Calculated properties

[r2SCAN] c-BN, iron interstitial migration, path: the lowest for long-range travel, charge 0 (remark: a rival form or path lies close; not checked against measurements): activation volume for migration (positive when the barrier increases with pressure) = 1.1 Å3, biaxial strain sensitivity of the activation energy for migration, (001) plane, tension positive, signed minimum over orientations = -101 meV/%, strain derivative of the migration barrier for biaxial strain in the (001) plane (tensile positive), maximum over orientations = 31 meV/%, minimum strain derivative of the migration barrier over orientations, uniaxial stress along [110] (tensile strain positive) = -225 meV/%, maximum strain derivative of the migration barrier over orientations, uniaxial stress along [110] (tensile strain positive) = 124 meV/%
[r2SCAN] zinc-blende GaAs in F-43m, No. 216, migration of the Zn(Ga)–V(Ga) pair, path: the lowest for long-range travel, charge -4 (remark: the pair may not be bound; a rival form or path lies close; this method missed its lab check): activation volume for migration (positive when the barrier increases with pressure) = 0.4 Å3, biaxial strain sensitivity of the activation energy for migration, (001) plane, tension positive, signed minimum over orientations = -55 meV/%, strain derivative of the migration barrier for biaxial strain in the (001) plane (tensile positive), maximum over orientations = 83 meV/%, minimum strain derivative of the migration barrier over orientations, uniaxial stress along [110] (tensile strain positive) = -32 meV/%, maximum strain derivative of the migration barrier over orientations, uniaxial stress along [110] (tensile strain positive) = 61 meV/%